K2Cd2OSe2 [#12], -1.5% isotropic strain within the (010) plane
functional: r²SCAN
remark: without LO-TO splitting
highest phonon wavenumber at q = 0 (without LO–TO splitting): 596 cm-1

CdHgZn5Se7 [#160]
functional: GGA-PBEsol
enthalpy of formation: -0.57 eV atom⁻¹

MgLaCuP2 [#156], -0.8% isotropic strain within the (11-20) plane
functional: r²SCAN
remark: without LO-TO splitting
highest phonon wavenumber at q = 0 (without LO–TO splitting): 383 cm-1

FrRb3TeSe [I212121]
functional: GGA-PBEsol
maximum zone-centre vibrational frequency of the computational cell: 97.15 cm-1
formation energy referenced to the P-4m2 phases of FrRb3Te2 and FrRb3Se2: 5.273 meV per atom

Cd3HgZn2Te6 [#8]
functional: HSEsol
cell volume per atom: 31.8 A^3/atom

Mo4Sn3PbO16 [#146]
functional: DFT-LDA
remark: doubtful
average electron effective mass: 4.66 m₀

Sr2CaGeO [#123]
functional: SG4
cell volume per atom: 23.7 A^3/atom

Ti3CN2 [#71]
functional: r²SCAN
DOS within ~0.2 eV of E_F: 0.350 states/eV per atom
unscreened plasma energy averaged over polarisation directions: 6.201 eV
ρ_0λ averaged over transport directions: 8.528 10⁻¹⁶ Ω m²

LiBa2TiO6 [#225]
functional: WC
remark: doubtful: a missing or small moment may come from starting with too little spin, or none
DOS within ~0.2 eV of E_F: 1.332 states/eV per atom
maximum spin magnetic moment on a single atom: 0.000 μB

SnGe4Si [#44], P = 1.5 GPa
functional: GGA-PBEsol
remark: without LO-TO splitting
highest phonon wavenumber at q = 0 (without LO–TO splitting): 369 cm-1

W2SnP [#99]
functional: r²SCAN
lowest optical phonon frequency at Γ (imaginary shown as negative): 111.6 cm-1

TiNbMoAl [#99]
functional: SevenNet-0 (machine-learned potential)
G_H: 25.32 GPa
VRH Young's modulus: 72.10 GPa
stiffness matrix element C11: 202.0 GPa
stiffness matrix element C12: 161.7 GPa
stiffness matrix element C13: 150.6 GPa
stiffness matrix element C33: 149.7 GPa

CsLiAgCl2I [#4]
functional: r2SCAN+D3(BJ)-ATM+SOC
remark: doubtful: it includes the strain energy of another functional's geometry
formation energy referenced to the P21/m phases of CsLi2Cl2I and CsAg2Cl2I: 13.89 meV per atom

CaPbTe2 [#65]
functional: GGA-PBEsol
cell volume per atom: 32.5 A^3/atom

SnZn3Se4 [#160]
functional: CAM-B3LYP
theoretical E_g (direct): 3.905 eV

ZnBe4S2Se3 [Imm2]
functional: HSE
theoretical E_g: 3.33 eV